## Ba$_{4}$As$_{2}$Se (Pbam)
r2SCAN results
formation energy: -1.54 eV per atom

## tin tungsten oxide SnWO$_{4}$ (P2$_{1}$/c)
r2SCAN results
formation energy: -2.00 eV per atom
lab value: SnWO4 (phase not stated): formation enthalpy -1163 kJ/mol (298 K)

## Li5W7Si4N18 (P3m1)
r2SCAN results
formation energy: -0.88 eV per atom

## alpha-Ta$_{5}$Si$_{3}$
r2SCAN results
formation energy: -0.62 eV per atom
lab value: formation enthalpy -76 kcal/mol (298 K)

## Ni16Ag3Sn3As7 (R3m)
r2SCAN results
formation energy: -0.10 eV per atom

## ThLa$_{3}$O$_{6}$I (Cmcm)
r2SCAN results
formation energy: -3.61 eV per atom

## scandium aluminum tungsten oxide ScAlW$_{3}$O$_{12}$ (P2$_{1}$3)
r2SCAN results
formation energy: -2.67 eV per atom

## LaTiN2 (P4/nmm)
PBEsol results
formation energy: -1.59 eV per atom

## MgSiAs$_{2}$ (Pna2$_{1}$)
r2SCAN results
formation energy: -0.42 eV per atom

## Sn$_{3}$Ga$_{16}$Zn$_{5}$SbAs$_{23}$ (P1)
r2SCAN results
formation energy: -0.36 eV per atom

## Na3Mg2NbO6 (C2/m)
r2SCAN results
formation energy: -2.62 eV per atom

## TaMoGeB2 (Pmmn)
r2SCAN results
formation energy: -0.40 eV per atom

## copper titanium telluride Cu$_{2}$TiTe$_{4}$ (P$\bar{3}$m1)
vdW-DF-cx results
formation energy: -0.31 eV per atom

## AgZn7Al7GeP8S8 (R3m)
r2SCANh results
formation energy: -0.81 eV per atom

## tantalum zinc carbide Ta$_{4}$Zn$_{2}$C$_{3}$ (P$\bar{3}$m1)
r2SCAN results
formation energy: -0.48 eV per atom

## Rh2BiSb (P21/m)
r2SCAN+D4 results
formation energy: -0.37 eV per atom

## molybdenum gold nitride Mo$_{3}$Au$_{2}$N$_{2}$ (P6$_{3}$/mmc)
r2SCAN results
formation energy: -0.20 eV per atom

## Zn$_{14}$Cd$_{6}$Mg$_{14}$TeSe$_{35}$ (Cm)
HSEsol results
formation energy: -1.00 eV per atom

## gallium fluoride GaF$_{3}$ (Pm$\bar{3}$m)
r2SCAN results
formation energy: -2.87 eV per atom
lab value: GaF3 (R-3c): formation enthalpy -1163 kJ/mol, or -3.0134 eV/atom (298 K)

## vanadium oxide V$_{3}$O$_{7}$ (C2)
r2SCAN results
formation energy: -2.52 eV per atom
lab value: V3O7 (C2/c): formation enthalpy -2327.9 kJ/mol (298 K)

## thallium calcium vanadium oxide TlCaVO$_{5}$ (C2/c)
r2SCAN results
formation energy: -2.28 eV per atom

## Sb$_{2}$S$_{3}$ (R$\bar{3}$m)
HSE06+D3 results
formation energy: -0.22 eV per atom
lab value: Sb2S3 (orange): formation enthalpy -147.3 kJ/mol

## Ba$_{4}$SrO$_{10}$ (I4/m)
r2SCAN results
formation energy: -2.08 eV per atom

## SrGa2Si2O8 (P21/c)
r2SCAN results
formation energy: -2.78 eV per atom